Simulation summary

- ScTaO4 [Cmc21]: r2SCAN meta-GGA (remark: doubtful: it includes the strain energy of another functional's geometry) formation energy per atom -3.36 eV per atom
- Sn2PbSi [#25], +1.5% uniaxial strain along [010]: DFT (PBEsol) longest Pb bond length in the first coordination shell 2.867 angstrom, strain averaged over the two transverse directions -0.449 %
- Ca2In3As3 [#99], +0.5% uniaxial strain along [110]: DFT (PBEsol) volume 23.1 Å³/atom
- WTeO, 2D form: DFT (PBEsol) lowest ω_opt(Γ) (< 0 if imaginary) 91.34 1/cm
- PtNiSi2 [Pmc21], +1.5% shear strain between [100] and [010]: DFT (PBEsol) mean NN distance 2.315 angstrom, shortest Si–neighbor distance in the first coordination shell 2.291 angstrom, longest Si bond length in the first coordination shell 2.764 angstrom
- rock-salt scandium monoarsenide: RPBE near-Fermi-level density of states (DOS, window half-width ≈ 0.2 eV) 0.132 states/eV per atom
- NaSb [P21/c], -2.4% biaxial strain in the (100) plane: r2SCAN meta-GGA direction-averaged hole mass m_h (harmonic mean) 0.747 m_0, E(ε) − E(0) 5.653 meV atom⁻¹, mean in-plane stress (negative in compression) -1.330 GPa
- HgCl2, sheet: r2SCAN meta-GGA (remark: without LO-TO splitting) highest phonon wavenumber at q = 0 (without LO–TO splitting) 223 1/cm